DFT results

- AgScP2Se6 in P-31c, #163: r2SCAN+rVV10 Vzz(P) 0.052 ×10²¹ V/m², EFG asymmetry (P) 0.00, Vzz(Se) 43.9 ×10²¹ V/m², EFG asymmetry (Se) 0.07
- NiRh2Ir9 in P4/mmm, #123: DFT (r2SCAN) Vzz(Ni) -0.45 ×10²¹ V/m², EFG asymmetry (Ni) 0.00, Ni quadrupolar coupling magnitude 1.75 MHz, frequency of the uppermost Ni NQR line 0.873 MHz, Vzz(Rh) 0.22 ×10²¹ V/m², EFG asymmetry (Rh) 0.00
- Sr2Pd2Ga3 in C2/m, #12: DFT (r2SCAN) Vzz(Sr) -8.66 ×10²¹ V/m², EFG asymmetry (Sr) 0.58, Sr quadrupolar coupling magnitude 63.9 MHz, frequency of the uppermost Sr NQR line 10.4 MHz, Vzz(Pd) 8.86 ×10²¹ V/m², EFG asymmetry (Pd) 0.61
- Sc2RuGa8 in P4/mmm: DFT (r2SCAN) Vzz(Sc) -0.53 ×10²¹ V/m², EFG asymmetry (Sc) 0.00, Sc quadrupolar coupling magnitude 2.80 MHz, frequency of the uppermost Sc NQR line 0.600 MHz
- Cu2Au2Sn in P4/mbm, #127: DFT (r2SCAN) Vzz(Cu) 2.83 ×10²¹ V/m², EFG asymmetry (Cu) 0.71, Cu quadrupolar coupling magnitude 15.1 MHz, frequency of the uppermost Cu NQR line 8.13 MHz
- BaNbV2O8 in C2/m, #12: r2SCAN+U Vzz(Ba) -11.4 ×10²¹ V/m², EFG asymmetry (Ba) 0.38, Ba quadrupolar coupling magnitude 65.2 MHz, frequency of the uppermost Ba NQR line 33.4 MHz, Vzz(Nb) -5.50 ×10²¹ V/m², EFG asymmetry (Nb) 0.19
- La2Fe2Sn2C in C2/m, #12: DFT (r2SCAN) Vzz(La) -5.62 ×10²¹ V/m², EFG asymmetry (La) 0.09, La quadrupolar coupling magnitude 28.0 MHz, frequency of the uppermost La NQR line 5.99 MHz, Vzz(Fe) -5.79 ×10²¹ V/m², EFG asymmetry (Fe) 0.45
- Ce2NiSe4 in P21/m, #11: DFT (r2SCAN) Vzz(Ni) -6.26 ×10²¹ V/m², EFG asymmetry (Ni) 0.62, Ni quadrupolar coupling magnitude 24.5 MHz, frequency of the uppermost Ni NQR line 13.0 MHz
- SnGe2Te2Se in Cmc21, #36: r2SCAN+rVV10 Vzz(Te) -5.29 ×10²¹ V/m², EFG asymmetry (Te) 0.70, Vzz(Se) -6.33 ×10²¹ V/m², EFG asymmetry (Se) 0.86
- CsInP2S7 in C2, #5: r2SCAN+rVV10 Vzz(Cs) 6.26 ×10²¹ V/m², EFG asymmetry (Cs) 0.56, Cs quadrupolar coupling magnitude 0.519 MHz, frequency of the uppermost Cs NQR line 0.108 MHz, Vzz(In) -2.15 ×10²¹ V/m², EFG asymmetry (In) 0.72
- BaMg2InSn in P4/nmm, #129: DFT (r2SCAN) Vzz(Ba) 4.22 ×10²¹ V/m², EFG asymmetry (Ba) 0.00, Ba quadrupolar coupling magnitude 24.1 MHz, frequency of the uppermost Ba NQR line 12.0 MHz, Vzz(In) -14.3 ×10²¹ V/m², EFG asymmetry (In) 0.00
- CuNpF6 in P-1, #2: r2SCAN+U Vzz(Cu) -24.0 ×10²¹ V/m², EFG asymmetry (Cu) 0.03, Cu quadrupolar coupling magnitude 127 MHz, frequency of the uppermost Cu NQR line 63.7 MHz